r2SCAN meta-GGA run on Ta4C3N in P6_3/mmc finished: density = 14.56 g/cm³, energy above competing phases = 28 meV/atom, cohesive energy = 8.26 eV/atom, states at Fermi level = 0.29 per eV per atom
r2SCAN meta-GGA run on Sr2Pd3H9 in P4/mmm finished: density = 5.50 g/cm³, energy above competing phases = 48 meV/atom, cohesive energy = 3.02 eV/atom, states at Fermi level = 0.14 per eV per atom
r2SCAN meta-GGA run on LiTh2N3 in Immm finished: density = 9.79 g/cm³, energy above competing phases = 70 meV/atom, cohesive energy = 6.15 eV/atom
r2SCANh run on BiTa7V7ReO40 in P1 finished: density = 4.90 g/cm³
r2SCAN+rVV10 run on chalcopyrite CuInS2 in I-42d finished: density = 4.81 g/cm³, energy above competing phases = -34 meV/atom, cohesive energy = 3.85 eV/atom; vs experiment: density = 4.75 g/cm³ (chalcopyrite)
r2SCAN meta-GGA run on LiRu9 in P-3m1 finished: density = 11.06 g/cm³, energy above competing phases = 21 meV/atom, cohesive energy = 5.80 eV/atom, states at Fermi level = 0.75 per eV per atom
r2SCAN meta-GGA run on Mg7Nb18O36 in Pm finished: density = 5.65 g/cm³, energy above competing phases = 77 meV/atom, cohesive energy = 6.45 eV/atom
r2SCAN+rVV10 run on ZrNF in R-3m finished: density = 5.30 g/cm³, cohesive energy = 6.65 eV/atom